1. Ga2Au2GdSr (P-3m1): r²SCAN density of states within about 0.2 eV of the Fermi energy 0.520 states/eV per atom, near-E_F spin polarization -13.46 %, maximum local spin moment 7.091 Bohr magnetons
2. ordered AlSb0.2As0.8 (Immm): AM05 density of states within about 0.2 eV of the Fermi energy 0.380 states/eV per atom
3. Pd2YP2 (P4/mmm): LAK density of states within about 0.2 eV of the Fermi energy 0.408 states/eV per atom
4. SnHfSe3Te (P3m1): vdW-DF3-opt1 density of states within about 0.2 eV of the Fermi energy 0.130 states/eV per atom
5. Mo5Nb3 (Amm2): r²SCAN density of states within about 0.2 eV of the Fermi energy 0.542 states/eV per atom
6. Pb4YSr (I-4m2): WC density of states within about 0.2 eV of the Fermi energy 0.614 states/eV per atom
7. Mo5Nb2Ta (I4/mmm): rMS-RPBEl density of states within about 0.2 eV of the Fermi energy 0.527 states/eV per atom
8. Ta3MoSi2 (Fmm2): PBEsol density of states within about 0.2 eV of the Fermi energy 0.789 states/eV per atom, modulus of rigidity (Hill average) 113.3 GPa, VRH Young's modulus 292.4 GPa, polarization-averaged intraband plasma energy 3.876 eV, orientation-averaged ρλ product 11.80 10⁻¹⁶ Ω m², ν (Hill average) 0.291
9. PtRu3Sc2 (R-3m): WC density of states within about 0.2 eV of the Fermi energy 0.751 states/eV per atom
10. RuCuAl (P4/nmm): vdW-DF-cx density of states within about 0.2 eV of the Fermi energy 0.749 states/eV per atom
11. Ca2NiPt3 (R-3m): SCAN+rVV10 density of states within about 0.2 eV of the Fermi energy 0.741 states/eV per atom
12. Fe2MnSi (Fm-3m), applied [110]–[001] shear of +3.6%: r²SCAN density of states within about 0.2 eV of the Fermi energy 0.913 states/eV per atom, average Fermi velocity 1.535 10⁵ m/s, near-E_F spin polarization 99.18 %, maximum local spin moment 2.832 Bohr magnetons, elastic strain energy 8.471 meV per atom, shear stress τ 7.062 GPa